Formula  Space group  System  Method  Remark  Quadrupole coupling constant CQ(²⁷Al) [MHz]
α-Al2O3  R-3c, no. 167  substitutional La impurity at the Al site complexed with a substitutional Zn impurity at the Al site (La_Al–Zn_Al), charge 0, spin 1/2, about C1 symmetry, nucleus: Al with 6 O at 1.80 to 1.98 Å, 1.97 Å from the atom with the most spin  PBEsol on HSE06 geometries  the sign means little, as η is near 1  4.15